Formula, Space group, System, measured, Theory, Remark, Result
SrCu2Ga(10-14) surface, "R-3m, No. 166", -, -, DFT-PBEsol, -, work function Φ 3.24 eV
Na2LuIn3Te6, P-3m1, spin-orbit: if heavy, -, "Ziman's formula (on r2SCAN's electron-phonon coupling, with PBEsol's spin-orbit correction)", -, "relative increase in electron-phonon resistivity with temperature at 300 K in r²SCAN (spin-orbit correction included, if any) 0.341 % per K"
Sc3As2Se, "Immm, No. 71", -, -, DFT-r2SCAN, -, "r2SCAN square-wire resistivity ρ (w = 8 nm, T = 300 K, any SOC correction included) 29.9 μΩ-cm; r2SCAN Drude scattering time τ of electrons at 300 K, including any SOC correction 17.0 fs; phonon-limited resistivity at 77 K from the Ziman formula (r2SCAN, including any spin-orbit correction) 1.80 μΩ-cm; ħω_p (r2SCAN, incl. any SOC correction) 4.13 eV; relative increase in electron-phonon resistivity with temperature at 300 K in r²SCAN (spin-orbit correction included, if any) 0.383 % per K; resistivity along the most resistive direction divided by that along the least resistive (r²SCAN, any spin-orbit correction included) 1.07"
Ta2VMoC4, "P6_3/mmc, No. 194", -, -, DFT-r2SCAN, -, modulus of elasticity in shear 211 GPa; elastic modulus 518 GPa
Sr4Pt5Cd, "C2/m, No. 12", -, -, DFT-PBEsol, -, calculated band-gap energy 0.00 eV
Pb3Bi2Te6, P3112, (10-12) surface, -, r2SCAN+rVV10, -, surface energy 0.39 J/m2
CdZn(CN2)2, I212121, -, -, DFT-HSE06, -, volume per atom 15.2 Å3/atom
Zr3Nb2, "R-3m, No. 166", -, -, "r2SCAN, for the best-conducting or the mean polarisation", above a zero of ε1 at 2.14 eV that is too damped to count, lowest plasmon energy (best-conducting or mean polarization) 9.93 eV
Zn4Ga5Al3O16, "R3m, No. 160", -, -, DFT-HSE06, -, calculated band-gap energy 4.13 eV
AcGaO3, R-3c, -, -, DFT-r2SCAN, -, formation enthalpy -2.96 eV per atom
FeO, C2/m, -, "FeO (wüstite, Fm-3m): shear modulus = 47 GPa (298 K, polycrystalline average)", DFT-r2SCAN, -, modulus of elasticity in shear 41 GPa; elastic modulus 114 GPa
Al4CON2, "I-42m, No. 121", -, -, GW (G0W0 from r2SCAN), -, calculated band-gap energy 3.70 eV
Pd5BH4, C2/m, -, -, DFT-r2SCAN, -, bulk modulus 155 GPa
Y4Cr2TaSbO14, "C2/m, No. 12", -, -, r2SCAN+U, the magnetic order is undecided, maximum magnetic moment on an individual atom 2.48 Bohr magnetons; J_s 0.26 T; energy by which FM order is favored over the best competing order 0.0 meV per magnetic atom
Ti3GeN2, "P6_3/mmc, No. 194", -, -, DFT-r2SCAN, -, "r2SCAN Fermi-surface spread of the superconducting gap Δ_k, including any spin-orbit correction 54 %; r2SCAN London penetration depth λ_L in the clean limit, including any SOC correction 67 nm; ξ_clean (r²SCAN, incl. spin-orbit coupling correction, if any) 108 nm; r2SCAN λ⟨ω²⟩ with spin-orbit correction where applied 857 meV²; logarithmically averaged phonon energy ħω_log 31.3 meV"
TbFe6Ge4, R-3m, -, -, DFT-r2SCAN, 4f moments left out, maximum magnetic moment on an individual atom 2.76 Bohr magnetons; J_s 0.00 T; Fermi-level spin polarization magnitude 0.00 %; energy by which FM order is favored over the best competing order -16 meV per magnetic atom